Calculated properties

Q: What does r²SCAN give for Si substituting for As (Si_As) in triclinic ordered Cs0.5K0.5AsF6 (space group No. 2) (dopant: Si, 25%)?
A: The net spin magnetization integrated over the cell is 1 μB and the maximum atom-resolved spin moment is 0.171 μB.

Q: What does GGA-PBEsol give for vanadium substituting for Cr in tetragonal chromium disilicide (CrSi2) (space group No. 139) (substitution level 1/9)?
A: The cell parameter a is 3.058 Å, the cell length c is 7.512 Å, the mean dopant-site bond length (CN = 10) is 2.500 Å and the relative change in mean atomic volume is 0.794 %.

Q: What does PBE+D3(BJ) give for a nanosheet of 1T-titanium diselenide (thickness 1 layer)?
A: The formation energy is -1.00 eV per atom.

Q: What does PBE+D3(BJ) give for a neutral W vacancy (V_W) in hexagonal TaWS4 (space group No. 187) (24-atom simulation cell)?
A: The electronic density of states near the Fermi level (within about 0.4 eV) is 0.633 states/eV per atom.

Task: estimate the EAM (force field) result for a (110) slab of orthorhombic PtCuAl4 (space group No. 67) (6.7 Å thick film).
Answer: γ_surf 1.30 J/m²

Task: estimate the GGA-PBE result for rhombohedral ScLa2FeO6 (space group No. 148) (remark: not the ground state; doubtful: it includes the strain energy of another functional's geometry).
Answer: formation energy -2.88 eV per atom

Task: estimate the mBJ result for monoclinic ordered Ge0.1Si0.9 (space group No. 8).
Answer: calculated largest energy gap near the Fermi level 1.361 eV and calculated energy gap between occupied and unoccupied states 1.361 eV

Task: estimate the r²SCAN result for Zr substituting for Nb (Zr_Nb) in hexagonal ordered Ta0.8Nb0.2N (space group No. 187) (substitution level 1/4).
Answer: cell parameter a 2.947 Å, cell length c 14.43 Å, mean dopant-site bond length (CN = 6) 2.279 Å and relative change in mean atomic volume 0.641 %